{"compound": "Mg2GeSiN4", "space_group": "Pmn21", "method": "r²SCAN", "shear modulus of elasticity [GPa]": 93, "elastic modulus [GPa]": 236}
{"compound": "ScSbS3", "space_group": "P21/m", "method": "r2SCAN+D4", "cell volume per atom [Å^3/atom]": 23.4}
{"compound": "Y2TeSe2", "space_group": "Immm", "method": "r2SCAN+rVV10", "κ_L along a at room temperature (BTE, r2SCAN) [W/m-K]": 5.50, "lattice thermal conductivity along the b axis at room temperature (BTE, r2SCAN) [W/m-K]": 5.91, "κ_L,c(300 K) from DFT (r2SCAN) + phonon BTE [W/m-K]": 2.94, "thermal-conductivity-weighted median phonon mean free path at room temperature from r2SCAN BTE calculations [nm]": 19.7, "isotopically pure average lattice thermal conductivity at room temperature (r2SCAN, BTE) [W/m-K]": 4.85, "r2SCAN BTE 4ph share of heat-carrying phonon scattering at room temperature [%]": 20.2}
{"compound": "Ni2Se3", "space_group": "P-31c", "method": "r²SCAN", "shear modulus of elasticity [GPa]": 35, "elastic modulus [GPa]": 90}
{"compound": "InSe (indium monoselenide)", "space_group": "Pnnm", "method": "G₀W₀@r2SCAN (with r2SCAN's spin-orbit coupling added)", "minimum vertical band gap from one-shot GW with spin-orbit coupling [eV]": 1.92, "calculated G0W0+SOC direct–fundamental gap difference [eV]": 0.58}
{"compound": "HfCuGeAs", "space_group": "P4/nmm", "system": "gap: HSE06", "method": "r2SCAN, with independent particles", "absorber thickness for OD = 3 at λ = 193 nm [nm]": 41, "film n at 193 nm": 1.94, "film extinction coefficient at 193 nm": 2.55}
{"compound": "AcNi2Ge2", "space_group": "C2/c", "method": "r²SCAN", "cell volume per atom [Å^3/atom]": 18.7}
{"compound": "Y2GeO5 (yttrium oxyorthogermanate)", "space_group": "C2/c", "method": "r²SCAN", "crystal density [g/cm³]": 4.86, "E_hull (compound itself excluded from the hull) [meV per atom]": -2, "cohesive energy [eV per atom]": 6.47, "experiment": "Y2GeO5 (phase not stated): density 4.83 g/cm³"}
{"compound": "Fe3Co4Al", "space_group": "P4/mmm", "method": "r²SCAN", "shear modulus of elasticity [GPa]": 122, "elastic modulus [GPa]": 305}
{"compound": "π-erbium orthoborate", "method": "HSE", "remark": "4f levels left out", "calculated band gap [eV]": 7.44}
{"compound": "CaHfN2", "space_group": "R-3m", "method": "r²SCAN", "incompressibility [GPa]": 181}
{"compound": "LiCoAlF6", "space_group": "P42nm", "method": "r2SCAN+U", "cell volume per atom [Å^3/atom]": 10.3}
{"compound": "chalcopyrite copper gallium telluride", "system": "temperature: 600, bands: hse06, carriers: holes, doping: 19", "method": "AMSET without the carriers' screening of phonons (r2SCAN's bands fitted to HSE06's, with spin-orbit coupling)", "Seebeck coefficient calculated with AMSET at 600 K and a hole concentration of 10¹⁹ cm⁻³ [μV K⁻¹]": 346, "maximum p-type power factor at 600 K from AMSET [μW/(cm K²)]": 29.3, "maximum p-type power factor along the best axis at 600 K from AMSET [μW/(cm K²)]": 30.2, "AMSET peak σS² along the most favorable axis divided by σS² along the least favorable axis at equal p-type doping and 600 K": 1.1, "dimensionless figure of merit at 600 K, optimized over hole concentration, for an assumed phonon thermal conductivity": 0.97}
{"compound": "Tm2Hg", "space_group": "Pnma", "system": "(210) slab", "method": "r2SCAN+rVV10", "work function Φ [eV]": 3.76}
{"compound": "AgAsO2", "space_group": "Pbca", "method": "r²SCAN", "net spin moment [μ_B/atom]": 0.00}
{"compound": "NiSi3P4", "space_group": "I-42m", "method": "r²SCAN", "shear modulus of elasticity [GPa]": 71, "elastic modulus [GPa]": 176}
{"compound": "NdAuGa3", "space_group": "I4mm", "method": "r2SCAN, from the optical spectrum", "intraband plasma frequency [eV]": 4.45}
{"compound": "PbIr2O6", "space_group": "P-31m", "method": "r²SCAN", "crystal density [g/cm³]": 9.38, "E_hull (compound itself excluded from the hull) [meV per atom]": 73, "cohesive energy [eV per atom]": 4.71, "DOS at the Fermi level [per eV per atom]": 0.35}
{"compound": "Ba2NdSbO6", "space_group": "R-3", "method": "r²SCAN", "κ_L along a at room temperature (BTE, r2SCAN) [W/m-K]": 1.38, "lattice thermal conductivity along the b axis at room temperature (BTE, r2SCAN) [W/m-K]": 1.38, "κ_L,c(300 K) from DFT (r2SCAN) + phonon BTE [W/m-K]": 1.49, "thermal-conductivity-weighted median phonon mean free path at room temperature from r2SCAN BTE calculations [nm]": 1.7, "isotopically pure average lattice thermal conductivity at room temperature (r2SCAN, BTE) [W/m-K]": 1.42, "r2SCAN BTE 4ph share of heat-carrying phonon scattering at room temperature [%]": 26.9}
{"compound": "SmTh3N4", "space_group": "Pm-3m", "method": "r²SCAN", "crystal density [g/cm³]": 11.03, "E_hull (compound itself excluded from the hull) [meV per atom]": 4, "DOS at the Fermi level [per eV per atom]": 0.34}
{"compound": "hexagonal perovskite Ba5Ta4O15", "method": "HSE", "net spin moment [μ_B/atom]": 0.00}
{"compound": "Cr5Se6S2", "space_group": "C2/m", "system": "wavelength: 633, thickness: 10", "method": "r²SCAN", "red-green coordinate a* minus yellow-blue coordinate b*": 4.6}
{"compound": "Zr2MoPd", "space_group": "P4/mmm", "method": "r²SCAN", "cell volume per atom [Å^3/atom]": 18.5}
{"compound": "Zr3Si2", "space_group": "P4/mbm", "method": "r2SCAN, for the best-conducting or the mean polarisation", "remark": "above a zero of ε1 at 1.21 eV that is too damped to count", "lowest plasmon energy for the electric field along the most conductive direction or averaged over directions [eV]": 17.92}
{"compound": "HfV2O6", "space_group": "C2/m", "method": "HSE06, on the structure from r2SCAN+U", "optical dielectric constant": 4.09}
{"compound": "K3Cu3Nb2Se8", "space_group": "C2/c", "method": "HSE", "calculated E_g (direct) [eV]": 2.55}
{"compound": "BaCaZr2O6", "space_group": "Imm2", "method": "DD-r2SCANH with spin-orbit coupling", "calculated band gap [eV]": 6.22}
{"compound": "CaTaO2N (calcium tantalum oxynitride)", "space_group": "Pmc21", "method": "r²SCAN", "r2SCAN-BTE phonon thermal conductivity at room temperature, maximised over all directions [W/m-K]": 4.22}
{"compound": "Be2Si2AsP3", "space_group": "C2", "method": "r2SCANh", "heat of formation [eV per atom]": -0.42}
{"compound": "As8Te3", "space_group": "R-3m", "method": "r2SCAN+D4", "crystal density [g/cm³]": 6.03, "E_hull (compound itself excluded from the hull) [meV per atom]": 48, "DOS at the Fermi level [per eV per atom]": 0.08}
{"compound": "Ti4WIr3", "space_group": "Im-3m", "system": "(110) surface", "method": "r²SCAN", "E_surf [J/m²]": 2.35}
{"compound": "MgZnO2", "space_group": "P3m1", "method": "B3LYP", "net spin moment [μ_B/atom]": 0.00}